{"compound": "Ag2MgGeO4", "space_group": "#82", "method": "r2SCAN + SOC", "valence-band spin splitting Δv [meV]": 35, "CB spin splitting [meV]": 0.00}
{"compound": "TmNiAl4", "space_group": "Cmcm", "method": "r²SCAN", "V/N [Å3/atom]": 16.7}